Calculated properties

the study of adsorption in HSE06 (starting from r²SCAN's structures) predicts that a (010)-oriented surface of ordered Na0.5Li1.5Mg3W5N10 (Pmm2, orthorhombic) has an E_ad of Cl using HSE06 of -1.29 eV.
the study of adsorption in HSE06 (starting from r²SCAN's structures) gives a (100)-oriented surface of Li9N30Ti20 (C2, monoclinic) an E_ad of Cl using HSE06 of -2.69 eV.
the study of adsorption in HSE06 (starting from r²SCAN's structures) predicts that a (111)-oriented surface of CCr3Ta3 (Fd-3m, cubic) has an E_ad of Cl using HSE06 of -3.05 eV, a ΔE_ads(OH) at the HSE06 level of -2.72 eV and a HSE06 adsorption energy of Cl relative to that of OH of -0.33 eV.
the study of adsorption in HSE06 (starting from r²SCAN's structures) predicts that the (001) surface of GaAl (P4/nmm) has an E_ad of Cl using HSE06 of -0.41 eV.